First-principles data

r2SCAN+U run on PbNi3(P2O7)2 in P21/c finished: elastic stiffness constant C44 = 59.3 GPa, elastic stiffness constant C55 = 60.5 GPa, elastic stiffness constant C66 = 59.0 GPa, elastic stiffness constant C15 = -4.9 GPa, elastic stiffness constant C25 = 7.0 GPa, elastic stiffness constant C35 = 7.3 GPa
r2SCAN+rVV10 run on Ge2AsTe6 in C2/c finished: elastic stiffness constant C46 = 0.6 GPa
r2SCAN run on triclinic BaH2SiP4O14 in P-1 finished: elastic stiffness constant C24 = -16.2 GPa, elastic stiffness constant C25 = 3.1 GPa, elastic stiffness constant C26 = -7.9 GPa, elastic stiffness constant C34 = -13.2 GPa, elastic stiffness constant C35 = -1.2 GPa, elastic stiffness constant C36 = 3.1 GPa
r2SCAN+rVV10 run on triclinic AgVP2Se6 in P1 finished: elastic stiffness constant C45 = -0.7 GPa, elastic stiffness constant C46 = 0.8 GPa, elastic stiffness constant C56 = 0.1 GPa